Fe$_{4}$Al$_{3}$ (P1, triclinic)
functional: r2SCAN
remark: the magnetic order is undecided
net spin moment: 0.00 μB per atom

Sc15In16SbO48 (R3)
functional: r2SCANh
net spin moment: 0.00 μB per atom

KCdAsO4 (R-3)
functional: r2SCAN
net spin moment: 0.00 μB per atom

ScTa$_{2}$O$_{6}$ (P321, trigonal)
functional: r2SCAN
net spin moment: 0.11 μB per atom

Cu$_{2}$MgSiSe$_{4}$ (I-42m, tetragonal)
functional: r2SCAN
net spin moment: 0.00 μB per atom

trirutile Cr$_{2}$TeO$_{6}$
functional: r2SCAN+U+rVV10
net spin moment: 0.00 μB per atom

Sr$_{3}$Hg$_{2}$Tl (Cmmm, orthorhombic)
functional: r2SCAN+rVV10
net spin moment: 0.00 μB per atom

ilmenite-type MgSnO$_{3}$ (R-3, rhombohedral)
functional: r2SCAN
net spin moment: 0.00 μB per atom

Na$_{12}$Co$_{4}$NbO$_{4}$(CO$_{3}$)$_{4}$(PO$_{4}$)$_{3}$ (P1, triclinic)
functional: HSE06
remark: the magnetic order is undecided
net spin moment: 0.00 μB per atom

Pb$_{16}$Zn$_{4}$Ti$_{4}$Nb$_{7}$AsO$_{48}$ (Cm, monoclinic)
functional: r2SCAN
net spin moment: 0.00 μB per atom

Mg15BeTe8S8 (C2)
functional: HSEsol
net spin moment: 0.00 μB per atom

SrPd4Si2 (P42/mnm)
functional: r2SCAN
net spin moment: 0.00 μB per atom